Calculated properties

## monoclinic HfO2 (P21/c), Si on Hf's site next to interstitial N, charge +1, C1 symmetry, local vibrational mode: the 4th highest of 4, mainly a stretch of O-Si
r²SCAN results
remark: its lab check passed, but had no case like this
isotope shift of the harmonic wavenumber (³⁰Si in place of ²⁸Si at the defect's Si): -8.3 cm-1
isotope shift of the harmonic wavenumber (¹⁸O in place of ¹⁶O at an O 1.65 Å from the defect's Si): -24.5 cm-1

## diamond cubic silicon (#227), complex of substitutional tellurium and the oxygen interstitial, charge 0, Cs symmetry, local vibrational mode: the 2nd highest of 2, mostly of atoms other than the defect's O
r²SCAN results
remark: a nearby empty level may soften the modes too much
isotope shift of the harmonic wavenumber (¹⁸O in place of ¹⁶O at the defect's O): -2.2 cm-1

## low quartz (silica), complex of carbon replacing silicon and magnesium replacing silicon, charge -2, C1 symmetry, local vibrational mode: the 3rd highest of 4, in a phonon gap
r²SCAN results
remark: its lab check passed, but had no case like this
isotope shift of the harmonic wavenumber (¹³C in place of ¹²C at the defect's C): -5.6 cm-1

## 4H-SiC (P63mc), B on C's site next to F on C's site, 4H polytype, charge +2, Cs symmetry, local vibrational mode: the highest of 2, mainly a stretch of Si-B
r²SCAN results
remark: may lie within the host's longitudinal optical band
isotope shift of the harmonic wavenumber (¹⁰B in place of ¹¹B at the defect's B): 32.2 cm-1
isotope shift of the harmonic wavenumber (³⁰Si in place of ²⁸Si at a Si 1.84 Å from the defect's B): -4.3 cm-1